First-principles data

The tin-vacancy pair (SnSi–VO) in alpha-quartz SiO2 (net spin 0 μB at charge 0 and 1 μB at charge -1) was studied in DD-r²SCAN, where its mass-weighted atomic displacement between the relaxed 0 and -1 charge states equals 5.90 amu^½ Å and its maximum atomic displacement between charge states 0 and -1 equals 0.54 Å.
Within PBE0-D3(BJ)//ωB97X-D3(BJ), gaseous Ir(acac)(cod) (name: (acetylacetonato)(1,5-cyclooctadiene)iridium) (remark: not checked against measurements) is found to have an IP_vert of 6.82 eV, an adiabatic ionisation potential (AIP) of 6.70 eV, an AEA of 0.31 eV and a vertical detachment energy (VDE) of the anion of 0.50 eV.
Hf0.5Zr0.5O2:Ca (Pca2₁, 3.12% cation-site substitution, 1.56% of O sites vacant for charge balance) (clamped to the polar phase's (001) plane at -2% biaxial strain, in its own lowest orientation, one quasi-random Zr16Hf15CaO63 cell) was studied in r2SCAN (remark: not checked against measurements), where its shortest cell edge in the pseudocubic setting equals 4.954 Å, its middle pseudocubic lattice parameter equals 5.164 Å and its largest of the three pseudocubic cell lengths equals 5.291 Å.
Within r²SCAN ΔSCF on r²SCAN+rVV10 geometries, an O atom (bonded to C, and to Ru of the surface) of intact adsorbed EtCOOH on clean Ru(0001) surface (coverage 0.99 per nm²) (remark: its lab check passed, but had no case like this) is found to have an O 1s core-level binding energy relative to E_F (calibrated against one experimental peak) of 532.29 eV.
the reaction Zr(MeCp)* → Zr(cyclo[C(CH2)CHCHCHCH])* + H* on Si-terminated ZrSi2(021) (axes c < a < b) was studied in rev-vdW-DF2 (remark: this method puts whole depositions too far uphill), where its reaction energy for separately adsorbed reactants and products equals -0.11 eV.
Within r²SCAN+rVV10, Y-doped wurtzite AlN with Y on 16.7% of cation sites ((0001) film at -2% biaxial strain, one quasi-random Al40Y8N48 cell) is found to have a crystal volume per cation-sublattice site of 22.29 Å³, a c/a of 1.632, an average internal parameter u of 0.3793 and an average in-plane stress (positive = tensile, negative = compressive) of -7.6 GPa.
A cadmium substitutional on gallium (CdGa) in monoclinic Ga2O3 (on the 4i site with 6 O neighbours at a mean 2.00 Å) was studied in HSE06 (remark: this charge state isn't settled), where its nearest-neighbour Cd–O distance, charge state +1 equals 2.06 Å, its off-center distance of the Cd dopant, charge state +1 equals 0.02 Å, its nearest-neighbour Cd–O distance, charge state 0 equals 2.12 Å, its off-center distance of the Cd dopant, charge state 0 equals 0.03 Å, its nearest-neighbour Cd–O distance, charge state -1 equals 2.12 Å and its off-center distance of the Cd dopant, charge state -1 equals 0.11 Å.
Within scalar-relativistic r²SCAN, the isolated neutral In–Au diatomic system (lowest electronic state found, positive if the Au end is positive) is found to have a dipole moment function μ(R) at R = 0.4 Å of 1.44 D, a dipole moment function μ(R) at R = 0.45 Å of -0.76 D, a dipole moment function μ(R) at R = 0.5 Å of -1.11 D, a dipole moment function μ(R) at R = 0.6 Å of 1.27 D, a dipole moment function μ(R) at R = 0.7 Å of -0.93 D and a dipole moment function μ(R) at R = 0.8 Å of -0.93 D.
Within HSE06, a molybdenum interstitial (Mo_i) in alpha-Al2O3 (R-3c, no. 167) (remark: the guest may have taken a host atom's site) is found to have a nearest-neighbour Mo–O distance, charge state +5 of 1.81 Å, a nearest-neighbour Mo–O distance, charge state +4 of 1.88 Å and a nearest-neighbour Mo–O distance, charge state +3 of 2.00 Å.
Within rev-vdW-DF2 on r²SCAN+rVV10 geometries, one Zr atom on a free-standing graphene membrane with a F-terminated nanopore made by removing one six-membered ring, with 6 rim atoms bearing one F each (remark: the same calculation in r2SCAN+rVV10 missed its lab check) is found to have an E_TS (through-sheet penetration, free atom = 0) of -2.23 eV and a saddle-point energy for permeation through the sheet, relative to an adatom on the pristine sheet of -0.08 eV.
the isolated neutral Sr–Re diatomic system (lowest electronic state found, classical scattering by the repulsive part of the potential, by centre-of-mass energy) was studied in scalar-relativistic LDA (remark: not checked against measurements), where its momentum-transfer cross section at 100 eV equals 4.91 Å², its momentum-transfer cross section at 300 eV equals 3.23 Å², its momentum-transfer cross section at 1000 eV equals 1.86 Å² and its momentum-transfer cross section at 3000 eV equals 1.03 Å².
Within HSE06, monoclinic P21/c Hf0.5Zr0.5O2 with 3.12% cation-site Pb doping and 1.56% of O sites vacant for charge compensation (stress-free, one quasi-random Zr16Hf15PbO63 cell) (remark: not checked against measurements) is found to have a mean electronic dielectric constant of 4.45.